DFT results

Q: What does r2SCAN+SOC give for the (110) surface plane of Sc3Zr in P4/mmm (film 9.0 angstroms in thickness)?
A: The work function is 2.9 eV.

Task: estimate the vdW-DF3-opt1 result for Mg5Rh6Cu in C2/m.
Answer: density of states within about 0.4 eV of the Fermi level 0.909 states/eV per atom

Task: estimate the PBEsol result for Zr3Pt in Pm-3n.
Answer: energy of formation -0.6 eV/atom

Q: What does r2SCAN give for a neutral C vacancy (next to 2 Hf and 4 Nb) in Hf4NbC2N3 in I4mm (50-atom cell)?
A: The mean outward shift of the defect site's first shell of neighbours is 0.074 Å and the largest shift of a host atom is 0.093 Å.